RPBE on rescaled r2SCAN geometries run on aluminium (Fm-3m, #225), Ti_Al-N_i pair, separated by 4.34 Å, 1 host atom adjacent to both, 4 Al around N, 108-site supercell (remark: not checked against measurements; takes r2SCAN's k-mesh correction, which is too large for this functional; the interaction reaches far, so further shells and periodic images may matter) finished: Eb (positive if bound) = 0.134 eV
rev-vdW-DF2 on r2SCAN+rVV10 geometries run on one Pd atom on free-standing graphene with a trivacancy (remark: the same calculation in r2SCAN+rVV10 missed its lab check) finished: adsorption energy at the most stable site, relative to the isolated atom (positive = bound) = 5.68 eV, ΔE_min (ref. adatom on pristine sheet) = -4.38 eV
r2SCAN+rVV10 run on single N atom on freestanding pristine 1L h-BN (remark: barely checked against measurements) finished: Eb (most stable site, vs. free atom, positive when bound) = 0.18 eV, energy relative to ½ N2 (at its deepest site) = 4.60 eV
rev-vdW-DF2 on r2SCAN+rVV10 geometries run on lone gold atom on a free-standing one-layer h-BN membrane with a 21.8° pentagon/heptagon tilt grain boundary of the B-B bonded type (remark: the same calculation in r2SCAN+rVV10 missed its lab check) finished: adsorption energy at the most stable site, relative to the isolated atom (positive = bound) = 1.31 eV, energy at the penetration transition state, referenced to the free atom = 3.28 eV, ΔE_min (ref. adatom on pristine sheet) = -0.94 eV, energy relative to an adatom on the pristine sheet at the transition state for passing through = 3.65 eV
r2SCAN+rVV10 run on one Co atom on free-standing pristine monolayer 1H-WSe2, at 6% biaxial tension (remark: this method missed its lab check) finished: adsorption energy at the most stable site, relative to the isolated atom (positive = bound) = 3.18 eV, energy at the most stable site relative to bulk Co = 1.71 eV
HSE06+rVV10 on r2SCAN+rVV10 geometries run on isolated Pd atom on free-standing monolayer h-BN with a tetravacancy (one N and its 3 neighbours removed) whose 6 rim sites are occupied by O (remark: the same calculation in r2SCAN+rVV10 missed its lab check; a site away from the opening is lower) finished: adsorption energy at the most stable site, relative to the isolated atom (positive = bound) = 0.41 eV, ΔE_min (ref. adatom on pristine sheet) = 0.58 eV
HSE06+rVV10 on r2SCAN+rVV10 geometries run on one Sb atom on free-standing monolayer 1H-MoS2 with one Mo vacancy (remark: the same calculation in r2SCAN+rVV10 missed its lab check) finished: adsorption energy at the most stable site, relative to the isolated atom (positive = bound) = 5.62 eV, energy at the penetration transition state, referenced to the free atom = -2.66 eV, ΔE_min (ref. adatom on pristine sheet) = -5.31 eV, energy relative to an adatom on the pristine sheet at the transition state for passing through = -2.35 eV
RPBE on r2SCAN+rVV10 geometries run on single Cu adatom on free-standing monolayer h-BN with an H-terminated six-atom ring vacancy (6 rim atoms, one H each) (remark: the same calculation in r2SCAN+rVV10 missed its lab check) finished: adsorption energy at the most stable site, relative to the isolated atom (positive = bound) = 0.00 eV, energy at the penetration transition state, referenced to the free atom = 0.57 eV, ΔE_min (ref. adatom on pristine sheet) = -0.12 eV, energy relative to an adatom on the pristine sheet at the transition state for passing through = 0.45 eV